Calculated properties

* WAs2 [C2/m]: DFT-r2SCAN G-modulus 95 GPa, Young's modulus 239 GPa